Simulation summary

tetragonal CuCr5S8 (copper chromium sulfide) (space group I-4m2, #119); DFT-HSE06; theoretical band-gap energy: 0.00 eV
monoclinic Ti2SiS5 (space group C2/m, #12); r²SCAN+rVV10; theoretical band-gap energy: 0.00 eV